crystal & symmetry & case & theory & remark & result \\
\hline
elemental silicon & - & Au_Si–C_i complex, charge -2, spin 1/2, about Cs symmetry, nucleus: Au with 5 Si at 2.42 to 2.52 Å, part of the defect, 3.48 Å from the atom with the most spin & DD-PBE0 on HSE06 geometries & transition-metal guests' couplings missed their lab check; another electronic state than HSE06's & ¹⁹⁷Au isotropic hyperfine coupling constant -12.3 MHz; axial hyperfine constant b of the ¹⁹⁷Au nucleus (where A∥ = a + 2b) 9.82 MHz \\
aqueous-phase silicon–oxygen bond scission by H3PO4 in silicon oxynitride modeled as the Si(NHSiH3)(OSiH3)(OH)-OSiH3 cluster & - & 3 further explicit waters, etchant at 1 mol/L, associative path & PBE0-D3(BJ)/SMD//B3LYP-D4 & this method missed its lab check; no saddle was found, so a constrained structure stands in for it & G_rel of the 1st TS (forming Si–O bond, 25 °C, zero at separated reactants) 49.6 kJ mol⁻¹ \\
Dy2O3 & Ia-3 & Ca on Dy's site, on the 8a site with 6 O neighbours at a mean 2.28 Å, with the pure elements as reservoirs & r2SCAN with HSE06 band edges & the guest's 4f shell is frozen; not checked against measurements & energy of defect formation with the Fermi level at the gap centre 2.37 eV; favoured charge state with the Fermi energy at the middle of the band gap -1 e \\
clean TiN(100) & - & reaction Mo(PhEt)2 → Mo(PhEt)* + PhEt* (Mo(PhEt)2 = bis(ethylbenzene)molybdenum) at a full inhibitor layer of pyridine (bound by pyridine → C5H4N* + ½ H2; 4.5 per nm²), less one molecule per cell,, 1.78 nm² cell & rev-vdW-DF2//r2SCAN+rVV10 & not checked against measurements; from a constrained structure, not a true saddle & activation energy from the adsorbed state 5.39 eV \\
B substituting for Si at the coincidence interface of tetragonal WSi2(110) with Ta-terminated WC-type TaN(0001) & - & one solute atom per 0.71 nm², matched at 4:9 surface cells, rotated by 0.2°, TaN strained by 3.1% and 2.3% & PBEsol & the same calculation in r2SCAN missed its lab check; an idealized interface, with no sites tried inside the TaN; the conductor would break within itself first & free-surface minus interface segregation energy per solute atom (Rice-Wang, negative = embrittling), with the solute on the TaN fracture surface 0.89 eV \\
pristine Ru(0001) & - & C atom (bonded to 3 H and C) of intact adsorbed EtI, coverage 0.99 per nm² & r2SCAN ΔSCF on r2SCAN+rVV10 geometries & not checked against measurements; at best metastable, as a reacted form is lower & core-level C 1s binding-energy shift (relative to C bonded to 3 H and C in gaseous EtI, after adding the adsorbate-free surface's work function) -1.22 eV; initial-state part of the C 1s shift (relative to C bonded to 3 H and C in gaseous EtI, after adding the adsorbate-free surface's work function) 1.01 eV; final-state (screening) part of the C 1s shift (relative to C bonded to 3 H and C in gaseous EtI, after adding the adsorbate-free surface's work function) -2.23 eV \\
gas-phase oxidative addition Ir(EtCp) + H2O → IrH(EtCp)(OH) & - & - & ωB97M-V//ωB97X-D3(BJ) & this method missed its lab check on activation energies; strong spin-orbit coupling is left out & enthalpic barrier at 298 K from infinitely separated reactants along the singlet reaction path -54.6 kJ mol⁻¹ \\
gas-phase reaction Pt(MeCp)(CH3)3 → Pt(CH3)2 + cyclo[C(CH3)CHCH(CH3)CHCH] & - & - & transition-state theory on ωB97M-V//PBE0-D3(BJ) with Lindemann falloff & this method missed its lab check on main-group rates & log10 of the rate constant in s⁻¹ at 300 °C in 100 Pa of N2 -5.0 \\